Calculated properties

ωB97X-D3(BJ) gives the bimolecular oxidative-addition reaction between RhH(PF3)3(g) and H2O(g) producing RhH2(OH)(PF3)3(g) (remark: a species has a lower, rearranged form) a O-H distance (broken bond, in the product) of 2.69 Å, a O-H Mayer bond order (broken bond, in the product) of 0.00, a Rh-O distance (new bond in the product) of 2.06 Å, a Rh-O Mayer bond order (new bond in the product) of 0.72, a Rh-H distance (new bond in the product) of 1.58 Å and a Rh-H Mayer bond order (new bond in the product) of 0.85.

r2SCAN ΔSCF on r2SCAN+rVV10 geometries predicts that a Cd atom (in CH3Cd; bonded to C, and to 3 Cu of the surface) of reacted CdMe2 (split into CH3Cd (on Cu) and CH3 (on Cu)) on bare Cu(111) (coverage 1.14 per nm²) (remark: not checked against measurements; other products may be lower) has a core-level Cd 3d5/2 binding-energy shift (relative to Cd bonded to 2 C in gaseous CdMe2, after adding the adsorbate-free surface's work function) of -2.23 eV, an initial-state part of the Cd 3d5/2 shift (relative to Cd bonded to 2 C in gaseous CdMe2, after adding the adsorbate-free surface's work function) of 0.77 eV and a final-state (screening) part of the Cd 3d5/2 shift (relative to Cd bonded to 2 C in gaseous CdMe2, after adding the adsorbate-free surface's work function) of -3.00 eV.

r2SCAN with HSE06 band edges gives an Y dopant on a Bi site in Aurivillius-phase SBT (space group Cmc21) (using elemental reference phases for the atomic chemical potentials) (remark: not checked against measurements) a formation energy with Fermi level in mid gap of -5.95 eV and a most stable charge with Fermi level in mid gap of 0.00 e.

DFT-r2SCAN gives Al on Mg's site next to N on O's site in MgO (space group Fm-3m) (in its lowest form at each charge) (remark: the pair may not be bound; not checked against measurements) a relaxation volume (charge +2, Fermi level at the valence band top) of 2.6 Å³ and a relaxation volume (charge +2, Fermi level at the conduction band bottom) of 22.2 Å³.

CCSD(T)//ωB97X-D3(BJ) gives the gas-phase dissociative electron attachment e⁻ + AlMe2(OCH2CF3) → AlMe(OCH2CF3)⁻ + CH3 (remark: not checked against measurements) a thermochemical threshold energy at 0 K of 2.03 eV.

RPBE predicts that a 6-atom Mg cluster on bare TaC(100) (lowest form found, unreacted with the surface) (remark: the same calculation in r2SCAN+rVV10 missed its lab check; a larger cell may hold a lower, longer shape) has a binding energy per atom against isolated adatoms (positive if bound) of 0.67 eV, an energy to detach one atom as an isolated adatom of 1.20 eV, an energy per atom relative to the bulk metal of 0.01 eV, a binding energy per atom against free atoms (positive if bound) of 1.33 eV, an energy to split into adsorbed clusters of 4 and 2 atoms of 1.10 eV and an energy to split into adsorbed clusters of 3 and 3 atoms of 1.24 eV.

DFT-HSE06 predicts that a C interstitial adjacent to a vanadium dopant on a Si site in 4H-silicon carbide (space group P63mc) (4H polytype, charge 0, spin 1/2, on the quasi-cubic site of Si, about Cs symmetry, nucleus: C with 1 C at 1.34 Å, 2 Si at 1.85 Å and 1 V at 2.04 Å, 2.04 Å from the atom with the most spin) has an isotropic ¹³C hyperfine coupling a of -22.4 MHz, an axial ¹³C hyperfine coupling b (A∥ = a + 2b) of 7.90 MHz, a net spin on the atom (in its Voronoi cell) of 0.027 electrons, a net s spin on the atom (in its PAW sphere) of -0.003 electrons and a net p spin on the atom (in its PAW sphere) of 0.012 electrons.

RPBE//rev-vdW-DF2 predicts that C2H5 on Rh(111) with 1.3 hfac nm⁻² preadsorbed (1.57 nm² cell, hfac: hexafluoroacetylacetonate) (remark: the same calculation in rev-vdW-DF2 missed its lab check on clean surfaces; the clean surface's cell may differ in width) has a change in adsorption energy from the clean surface (positive if weaker) of -0.04 eV.